Simulation summary

Sc substituting for Ti in TiRhAs (Pnma) (1 in 8) was studied in r²SCAN, where its average DOS within approximately ±0.4 eV of the Fermi level equals 0.463 states/eV per atom. Within r²SCAN, tetragonal RhCu2Al3 (P4/mmm, no. 123) is found to have a formation enthalpy of -0.53 eV/atom. Within HSE06, the point defect Nb_Ge in monoclinic Sr2GeO4 (P21/c, no. 14) (substituted fraction x = 1/4) is found to have a calculated widest band gap in the vicinity of the Fermi level of 3.529 eV, a calculated energy gap between occupied and unoccupied states of 1.448 eV, a net spin magnetic moment per cell of 1 μB and a maximum local spin moment of 0.663 μB. Within r²SCAN, a neutral Bi vacancy in SrGaBi (Pnma) (24-atom cell, from the pure elements) is found to have an energy of formation of 1.80 eV. monoclinic ZrNbIr10 (C2/m, no. 12) was studied in HSE06, where its mean atomic volume equals 14.7 Å³ per atom. monoclinic Mg3La2Pd2(100) surface (C2/m, no. 12) (4.8 Å slab) was studied in HSE06, where its average DOS within approximately ±0.2 eV of the Fermi level equals 0.745 states/eV per atom. Within r²SCAN, a neutral Ta-on-W antisite (site 1 of 2) in TaW4N5 (Cm) (30-atom cell, from the pure elements) is found to have an energy of formation of -2.40 eV. Within PBEsol, the point defect N_C (site 6 of 8) in monoclinic W3Si5C8 (Pm, no. 6) (substituted fraction x = 1/16) (remark: doubtful: the cells may differ in a second way, such as a distortion that only some of them made, so their differences needn't come from the stated change) is found to have an average DOS within approximately ±0.4 eV of the Fermi level of 0.330 states/eV per atom. Within r²SCAN, S substituting for Se in La3BiSe2 (P-3m1) (1 in 8) is found to have a lattice constant a of 4.452 angstrom, a c-axis lattice parameter of 10.80 angstrom, a mean distance between the dopant and its 6 nearest neighbours of 2.993 angstrom and a ΔV_atom/V_atom of -0.817 %. The point defect Ga_In in monoclinic InBiO4 (P2/c, no. 13) (substituted fraction x = 1/4) was studied in MACE-MPA-0+D3(BJ) (machine-learned potential), where its energy of substitution equals -0.24 eV. Within AM05, the (110) surface of RuNiCuAl2 (I4mm) (6.3 Å film) is found to have a calculated band gap E_g of 0.00 eV. The (11-20) surface of Ga4AlP5 (R3m) (7.7 Å film) was studied in PBEsol, where its γ_surf equals 0.89 J/m^2.